Simulation summary

Rb2LaNb2O7Cl (P4/mmm), N substituting for O (6-fold site), 14.3% N
functional: DFT-PBEsol
net spin moment of the cell: 1 μB

Zr2Ti2TeSe4S3 (Pm)
functional: r2SCAN+D3(BJ)
density: 4.811 g/cm³
mean distance to the nearest neighbour: 2.533 Å
lattice constant a: 6.318 Å
lattice constant b: 3.642 Å
lattice constant c: 12.27 Å
β of the conventional cell: 90.02 °

Au4AgCu2 (Pbam), Li substituting for Au (12-fold site), 1 in 16
functional: vdW-DF-cx
remark: doubtful: it includes the strain energy of another functional's geometry
substitution energy: -0.8 eV

KScSe2 (R3m), (11-20) surface, 5.9 Å film
functional: mBEEF
electron affinity: 2.9 eV

Mg2Ge2SbAs3 (C2)
functional: DFT-PBEsol
energy of formation: -0.2 eV per atom

TaPd14Cu (P4/mmm)
functional: TASK
density of states within about 0.4 eV of the Fermi level: 0.896 states/eV per atom

KNaPH (P3m1)
functional: TM
mean electron mass: 0.27 electron masses

La4Cu2O(100) (I4/mmm), d_slab = 12.3 Å
functional: r2SCAN+rVV10
work function: 2.6 eV

Nb3ReSe8, substitutional Bi impurity at the Nb site (Bi_{Nb}) (site 3 of 3) in a sheet, substituted fraction x = 1/9
functional: DFT-HSE06
density of states within about 0.4 eV of the Fermi level: 0.095 states/eV per atom
spin polarisation near the Fermi level: -32.37 %
net spin moment of the cell: 2 μB
largest spin moment on one atom: 0.537 μB

Cs2RbScF6 (Fm-3m)
functional: HISS
calculated band gap: 9.7 eV

Cs2CdGeTe4 (I-42m)
functional: DFT-PBEsol
lowest optical phonon at the zone centre (negative if imaginary): 33.31 cm⁻¹

Ti2Co5Cu (I4/mmm)
functional: PBEsol+DMFT
largest lasting moment of a d shell in the paramagnet: 0.534 μB
largest instantaneous moment of a d shell: 1.617 μB
mass enhancement of the quasiparticles: 1.686